Calculated properties

[DFT-PBEsol] cubic Na₂Rh (Fm3̄m): formation energy per atom = 0.93 eV atom⁻¹
[DFT-r2SCAN] GdYMn2Fe2Si4 (C222) (remark: doubtful): formation energy per atom = -0.59 eV atom⁻¹
[DFT (LDA)] trigonal Cu₃PtNi₂ (P3m1) (remark: doubtful: it includes the strain energy of another functional's geometry): formation energy per atom = 0.03 eV atom⁻¹
[DFT-HSE06] cubic magnesium fluosilicate (MgSiF₆) (Fm3̄m): formation energy per atom = -3.50 eV atom⁻¹
[DFT-r2SCAN] tetragonal ordered Ba₀.₅Sr₀.₅Cu (P4/mmm): formation energy per atom = 0.10 eV atom⁻¹
[DFT-PBEsol] rhombohedral magnesium fluorozirconate (MgZrF₆) (R3̄): formation energy per atom = -3.69 eV atom⁻¹
[PET-OMat-S (machine-learned potential)] monoclinic CsRb₂InBr₃Cl (Pm): formation energy per atom = -1.65 eV atom⁻¹
[DFT-r2SCAN] hexagonal Fr₃TeS (P6̄): formation energy per atom = -1.14 eV atom⁻¹
[TPSS] cubic LaScZn₂ (Fm3̄m): formation energy per atom = -0.26 eV atom⁻¹
[DFT-PBEsol] rhombohedral KB₂TaO₆ (R3̄): formation energy per atom = -2.61 eV atom⁻¹
[r²SCAN+SOC] orthorhombic Zr₂V₂C₃Si (Imm2) (remark: doubtful: it includes the strain energy of another functional's geometry): formation energy per atom = -0.30 eV atom⁻¹
[DFT-PBEsol] tetragonal indium orthovanadate (InVO₄) (I4₁/amd): formation energy per atom = -2.03 eV atom⁻¹